DFT results

r²SCAN gives Sr₃Ag₃Ga₈ [Immm] a number of electrons in occupied 4d states per Ag atom of 9.8, an occupied Ag 4d band centre relative to EF of -5.01 eV, a number of electrons in occupied 4s states per Ga atom of 1.2, an occupied Ga 4s band centre relative to EF of -6.35 eV, a number of electrons in occupied 4p states per Ga atom of 2.4 and an occupied Ga 4p band centre relative to EF of -2.78 eV.